tetragonal BiY₂O₂ (I4/mmm, no. 139), uniaxially strained by +4.5% along [100]
functional: r²SCAN+SOC
calculated electronic band gap: 0.00 eV
measured: unstrained BiY2O2 (I4/mmm): band gap 0 eV (a metal, no gap)